compound & system & method & remark & result \\
\hline
an adlayer of atomic P on Al-terminated Ni2Al3(10-11) & 1.21 nm² cell & rev-vdW-DF2 & not checked against measurements & average formation energy per adsorbate at a coverage of 10.8 nm⁻², relative to gas-phase PH$_3$ and H$_2$ -0.80 eV; average formation energy per adsorbate at a coverage of 12.4 nm⁻², relative to gas-phase PH$_3$ and H$_2$ -0.68 eV; average formation energy per adsorbate at a coverage of 13.2 nm⁻², relative to gas-phase PH$_3$ and H$_2$ -0.63 eV \\
adlayer of atomic Al on Al/Cu-terminated η2-CuAl(001) (axes b < c < a) & surface cell area 1.23 nm² & optB88-vdW//rev-vdW-DF2 & not checked against measurements; the surface itself rearranges & average formation energy per adsorbate at a coverage of 16.2 nm⁻², relative to bulk Al 0.00 eV \\